Ba2SrCdS4 (space group Cmmm); PET-OMat-S (machine-learned potential); average volume per atom: 29.9 Å3/atom
SrRu₂SiGe (space group I4mm, no. 107); DFT (r2SCAN); average volume per atom: 18.8 Å3/atom